Compound  System  Functional  Remark  Result
interstitially incorporated O close to where an amorphous Al2O3 film meets a single layer of MoS2  5.5 Å into the amorphous Al2O3 from interface 1, bonded to 2 Al + 1 O at charge +1, bonded to 3 Al at charge -2  HSE06+D3(BJ)  one site in one model; not converged with the cell's size; its depth differs with its charge; this method missed its lab check  transition level above valence band of monolayer MoS2 (0/-2) 1.02 eV; transition level below conduction band of monolayer MoS2 (0/-2) 1.10 eV; transition level above valence band of amorphous Al2O3 (0/-2) 1.81 eV; transition level below conduction band of amorphous Al2O3 (0/-2) 3.63 eV
interstitially incorporated H close to where an amorphous SiO2 film meets a single layer of MoS2  0.4 Å into the monolayer MoS2 from interface 2, bonded to 1 O at charge +1, bonded to 1 S at charge -1  r2SCAN+rVV10  one site in one model; includes a wider rearrangement of the stack; the same calculation in HSE06 missed its lab check  transition level above valence band of monolayer MoS2 (+1/-1) 1.63 eV
S replacing O near the interface of amorphous HfO2 on a single MoS2 layer  1.2 Å into the amorphous HfO2 from interface 1, at a site bonded to 3 Hf  HSE06+D3(BJ)  one site in one model; the glass itself may hold the carrier; includes a wider rearrangement of the stack; not converged with the cell's size; this method missed its lab check  transition level above valence band of monolayer MoS2 (+6/+5) 0.18 eV; transition level below conduction band of monolayer MoS2 (+6/+5) 1.94 eV; transition level above valence band of amorphous HfO2 (+6/+5) 1.01 eV; transition level below conduction band of amorphous HfO2 (+6/+5) 4.55 eV